compound  symmetry  method  occupied S 3p band centre relative to E_F [eV]
Na4MnSn3S8  R-3m, #166  r²SCAN  -3.64
ordered Y3PSe0.5S1.5  C2/m, #12  r²SCAN  -5.38